DFT results

r²SCAN+SOC predicts that the (110) surface of RuIr5 in P4/mmm (5.7 Å film) (remark: doubtful) has a density of electronic states g(E) within roughly 0.2 eV on either side of the Fermi level of 1.196 states/eV per atom.